Simulation summary

gaseous CF3CHFCF3⁻, doublet, much stretched, anion of: 1,1,1,2,3,3,3-heptafluoropropane by ωB97X-D3(BJ) => algebraically smallest Hirshfeld charge of an individual fluorine atom -0.49 e, max. Hirshfeld charge on one F atom -0.10 e, minimum Hirshfeld atomic spin population ρs(F) 0.01, maximum Hirshfeld spin population on a single F atom 0.30
gaseous Hhfac⁻, doublet, anion of: hexafluoroacetylacetone (enol) by ωB97X-D3(BJ) => algebraically smallest Hirshfeld charge of an individual fluorine atom -0.12 e, max. Hirshfeld charge on one F atom -0.09 e, min. Hirshfeld charge, single C atom (no C–H bond) -0.07 e, highest Hirshfeld charge among C atoms not bonded to H 0.18 e, net charge on the OH group from Hirshfeld population analysis -0.10 e, net charge on the CH group from Hirshfeld population analysis -0.13 e
gaseous CF3SF5⁻, doublet, anion of: trifluoromethylsulfur pentafluoride by ωB97X-D3(BJ) => algebraically smallest Hirshfeld charge of an individual fluorine atom -0.38 e, max. Hirshfeld charge on one F atom -0.10 e, stockholder (Hirshfeld) charge on C 0.14 e, stockholder (Hirshfeld) charge on S 0.40 e, minimum Hirshfeld atomic spin population ρs(F) 0.00, maximum Hirshfeld spin population on a single F atom 0.32
gaseous c-C4F7⁺, singlet, cation of: heptafluorocyclobutyl radical by ωB97X-D3(BJ) => algebraically smallest Hirshfeld charge of an individual fluorine atom -0.01 e, max. Hirshfeld charge on one F atom 0.18 e, algebraically smallest Hirshfeld charge of an individual carbon atom 0.14 e, max. Hirshfeld charge on one C atom 0.33 e
gaseous CF3CF2CHF2, name: 1,1,1,2,2,3,3-heptafluoropropane by ωB97X-D3(BJ) => algebraically smallest Hirshfeld charge of an individual fluorine atom -0.08 e, max. Hirshfeld charge on one F atom -0.06 e, net charge on the CH group from Hirshfeld population analysis 0.18 e, min. Hirshfeld charge, single C atom (no C–H bond) 0.09 e, highest Hirshfeld charge among C atoms not bonded to H 0.20 e
gaseous S2F10⁺, doublet, cation of: disulfur decafluoride by ωB97X-D3(BJ) => algebraically smallest Hirshfeld charge of an individual fluorine atom -0.03 e, max. Hirshfeld charge on one F atom 0.02 e, Hirshfeld partial charge on each sulfur atom 0.60 e, minimum Hirshfeld atomic spin population ρs(F) 0.00, maximum Hirshfeld spin population on a single F atom 0.07, unpaired spin population on each sulfur from Hirshfeld analysis 0.23
gaseous C2F3Br, name: bromotrifluoroethylene by ωB97X-D3(BJ) => algebraically smallest Hirshfeld charge of an individual fluorine atom -0.06 e, max. Hirshfeld charge on one F atom -0.04 e, algebraically smallest Hirshfeld charge of an individual carbon atom -0.02 e, max. Hirshfeld charge on one C atom 0.11 e, stockholder (Hirshfeld) charge on Br 0.05 e
gaseous (CF3CO)2O, name: trifluoroacetic anhydride by ωB97X-D3(BJ) => algebraically smallest Hirshfeld charge of an individual fluorine atom -0.08 e, max. Hirshfeld charge on one F atom -0.06 e, algebraically smallest Hirshfeld charge of an individual carbon atom 0.22 e, max. Hirshfeld charge on one C atom 0.24 e, algebraically smallest Hirshfeld charge of an individual oxygen atom -0.19 e, max. Hirshfeld charge on one O atom -0.10 e
gaseous (CF3)2CHOH⁻, doublet, rearranged, anion of: hexafluoroisopropanol by ωB97X-D3(BJ) => algebraically smallest Hirshfeld charge of an individual fluorine atom -0.39 e, max. Hirshfeld charge on one F atom -0.08 e, minimum Hirshfeld atomic spin population ρs(F) 0.00, maximum Hirshfeld spin population on a single F atom 0.11
gaseous C5F10O, name: perfluoro(3-methyl-2-butanone) by ωB97X-D3(BJ) => algebraically smallest Hirshfeld charge of an individual fluorine atom -0.08 e, max. Hirshfeld charge on one F atom -0.07 e, algebraically smallest Hirshfeld charge of an individual carbon atom 0.04 e, max. Hirshfeld charge on one C atom 0.23 e, stockholder (Hirshfeld) charge on O -0.17 e
gaseous CHF2CHF⁻, singlet, in loosely held pieces, anion of: 1,2,2-trifluoroethyl radical by ωB97X-D3(BJ) => algebraically smallest Hirshfeld charge of an individual fluorine atom -0.66 e, max. Hirshfeld charge on one F atom -0.12 e
gaseous CHF2CF2CHF2⁻, doublet, in loosely held pieces, anion of: 1,1,2,2,3,3-hexafluoropropane by ωB97X-D3(BJ) (remark: the ion is at best metastable) => algebraically smallest Hirshfeld charge of an individual fluorine atom -0.61 e, max. Hirshfeld charge on one F atom -0.10 e, minimum Hirshfeld atomic spin population ρs(F) 0.01, maximum Hirshfeld spin population on a single F atom 0.12
gaseous CH2FCF2, name: 1,1,2-trifluoroethyl radical by ωB97X-D3(BJ) => algebraically smallest Hirshfeld charge of an individual fluorine atom -0.12 e, max. Hirshfeld charge on one F atom -0.06 e, Hirshfeld charge on the C atom not bonded to H 0.11 e, net charge on the CH₂ group from Hirshfeld population analysis 0.14 e, minimum Hirshfeld atomic spin population ρs(F) 0.05, maximum Hirshfeld spin population on a single F atom 0.11
gaseous CF3SH⁻, doublet, in loosely held pieces, anion of: trifluoromethanethiol by ωB97X-D3(BJ) => algebraically smallest Hirshfeld charge of an individual fluorine atom -0.32 e, max. Hirshfeld charge on one F atom -0.16 e, stockholder (Hirshfeld) charge on C -0.05 e, minimum Hirshfeld atomic spin population ρs(F) 0.00, maximum Hirshfeld spin population on a single F atom 0.08, Hirshfeld spin on C 0.59
gaseous CF3OCF=CF2⁺, doublet, cation of: perfluoro(methyl vinyl ether) by ωB97X-D3(BJ) => algebraically smallest Hirshfeld charge of an individual fluorine atom -0.01 e, max. Hirshfeld charge on one F atom 0.07 e, algebraically smallest Hirshfeld charge of an individual carbon atom 0.25 e, max. Hirshfeld charge on one C atom 0.35 e, stockholder (Hirshfeld) charge on O -0.07 e, minimum Hirshfeld atomic spin population ρs(F) 0.00
gaseous CF3CF=CHF⁺, doublet, cation of: (Z)-1,2,3,3,3-pentafluoropropene by ωB97X-D3(BJ) => algebraically smallest Hirshfeld charge of an individual fluorine atom -0.01 e, max. Hirshfeld charge on one F atom 0.10 e, net charge on the CH group from Hirshfeld population analysis 0.40 e, min. Hirshfeld charge, single C atom (no C–H bond) 0.19 e, highest Hirshfeld charge among C atoms not bonded to H 0.25 e, minimum Hirshfeld atomic spin population ρs(F) 0.01